DFT results

hexagonal nickel indium bismuth antimonide (Ni6In2BiSb) (space group P-6m2); PBEsol; DOS within ~0.2 eV of EF: 0.604 states/eV per atom
monoclinic TiSnS2Se2 (space group Cm); r²SCAN; DOS within ~0.2 eV of EF: 0.195 states/eV per atom
tetragonal Ca-Cu-Sn compound CaCu2Sn2 (space group P4/nmm); PBEsol; DOS within ~0.2 eV of EF: 0.401 states/eV per atom; relative energy E_rel (reference: C2/m structure): 33.40 meV atom⁻¹
Nb2FeIr (space group P4/mmm); MN15-L; DOS within ~0.2 eV of EF: 0.959 states/eV per atom; average vF: 4.288 10⁵ m/s; spin polarisation in the vicinity of the Fermi level: -21.76 %; maximum atom-resolved spin moment: 2.926 Bohr magnetons
tetragonal Pt-Pd-Zn compound Pt5Pd2Zn (space group I4/mmm), -1.2% (100) biaxial strain; PBEsol; DOS within ~0.2 eV of EF: 0.971 states/eV per atom; E(ε) − E(0): 3.470 meV atom⁻¹; mean in-plane stress σ∥ (positive = tensile): -3.157 GPa
hcp nickel (space group P6_3/mmc), -2% (10-10) biaxial strain; LDA (VWN); DOS within ~0.2 eV of EF: 1.990 states/eV per atom; average vF: 1.932 10⁵ m/s; spin polarisation in the vicinity of the Fermi level: -82.44 %; maximum atom-resolved spin moment: 0.613 Bohr magnetons [lab value: unstrained Ni (fcc, Fm-3m): ordered moment 0.6 μB (for Ni, 0 K, neutron diffraction)]
tetragonal manganese telluride (space group P4_2/mnm); PBEsol (remark: not the ground state); DOS within ~0.2 eV of EF: 0.520 states/eV per atom; spin polarisation in the vicinity of the Fermi level: -56.61 %; maximum atom-resolved spin moment: 4.273 Bohr magnetons [lab value: MnTe (NiAs type, P63/mmc): ordered moment 5 μB (for Mn)]
orthorhombic Fe-Co compound Fe3Co (space group Immm), +4.5% (010) biaxial strain; PBEsol; DOS within ~0.2 eV of EF: 0.513 states/eV per atom; average vF: 4.481 10⁵ m/s; spin polarisation in the vicinity of the Fermi level: -21.14 %; maximum atom-resolved spin moment: 2.710 Bohr magnetons; E(ε) − E(0): 47.96 meV atom⁻¹; mean in-plane stress σ∥ (positive = tensile): 14.03 GPa
monoclinic hafnium iron copper phosphide (Hf4FeCuP2) (space group Pm); BEEF-vdW; DOS within ~0.2 eV of EF: 0.631 states/eV per atom
trigonal Nb-Co compound Nb2Co (space group P-3m1); r²SCAN; DOS within ~0.2 eV of EF: 0.743 states/eV per atom; spin polarisation in the vicinity of the Fermi level: 30.01 %; maximum atom-resolved spin moment: 1.495 Bohr magnetons
cubic Ag-In compound AgIn (space group Pm-3m); LDA; DOS within ~0.2 eV of EF: 0.385 states/eV per atom; average vF: 11.49 10⁵ m/s
orthorhombic Ti-Zr-Ni compound TiZr3Ni4 (space group Pmmm); r²SCAN; DOS within ~0.2 eV of EF: 1.006 states/eV per atom
orthorhombic silver germanide (Ag5Ge) (space group Amm2); vdW-DF; DOS within ~0.2 eV of EF: 0.307 states/eV per atom
monoclinic potassium copper chromium telluride (K2Cu2CrTe4) (space group C2/m); r²SCAN; DOS within ~0.2 eV of EF: 0.287 states/eV per atom; spin polarisation in the vicinity of the Fermi level: 7.68 %; maximum atom-resolved spin moment: 3.329 Bohr magnetons
cubic barium aluminum oxide (BaAlO3) (space group Pm-3m); LDA; DOS within ~0.2 eV of EF: 0.945 states/eV per atom; Hill-averaged shear modulus GH: 70.57 GPa; E_VRH: 185.1 GPa; second-order elastic constant C11: 245.2 GPa; second-order elastic constant C12: 123.0 GPa; second-order elastic constant C44: 77.70 GPa
tetragonal Nb-W-Co compound Nb5W4Co (space group P4/mmm), +3% (100) biaxial strain; LDA (remark: not the ground state; doubtful); DOS within ~0.2 eV of EF: 0.806 states/eV per atom
Cd5Sn3 (space group P4/mmm), on the lattice of In5Sn3; PBEsol (remark: doubtful); DOS within ~0.2 eV of EF: 0.427 states/eV per atom
Hf2V3Rh (space group R-3m), +1% biaxial strain in the (0001) plane; PBEsol; DOS within ~0.2 eV of EF: 0.678 states/eV per atom; E(ε) − E(0): 2.205 meV atom⁻¹; mean in-plane stress σ∥ (positive = tensile): 2.193 GPa
tetragonal Sm-Pt-Zn compound SmPt2Zn2 (space group P4/mmm), +1.6% biaxial (110) strain at constant perpendicular cell length; r²SCAN; DOS within ~0.2 eV of EF: 0.882 states/eV per atom; spin polarisation in the vicinity of the Fermi level: 60.46 %; mean in-plane stress σ∥ (positive = tensile): 3.960 GPa
hexagonal tin sulfide (Sn2S) (space group P6_3/mmc); WC; DOS within ~0.2 eV of EF: 0.390 states/eV per atom
Y2FeC2 (space group C2/m), spins alternating (100) planes; r²SCAN; DOS within ~0.2 eV of EF: 0.409 states/eV per atom; maximum atom-resolved spin moment: 1.791 Bohr magnetons
Ti2SiCrC4 (space group P3m1); r²SCAN; DOS within ~0.2 eV of EF: 0.102 states/eV per atom; spin polarisation in the vicinity of the Fermi level: 61.11 %; Hill-averaged shear modulus GH: 71.97 GPa; E_VRH: 191.1 GPa; second-order elastic constant C11: 311.8 GPa; second-order elastic constant C12: 131.3 GPa
orthorhombic Hf-Ta-Mo compound HfTa4Mo (space group Amm2), fixed Ta4NbMo cell; r²SCAN; DOS within ~0.2 eV of EF: 1.232 states/eV per atom
tetragonal Lu-Ni-Ga compound Lu2NiGa (space group P4/mmm); LDA; DOS within ~0.2 eV of EF: 0.545 states/eV per atom; average vF: 4.522 10⁵ m/s